DFT results

Calculations on Si4N4SO (Cm, no. 8) with PBE yield a lattice constant a of 5.507 Å, a lattice constant b of 9.525 Å and a lattice constant c of 4.872 Å.
Calculations on cotunnite-type barium bromide with PBEsol+D3(BJ) yield a calculated smallest direct gap of 4.497 eV.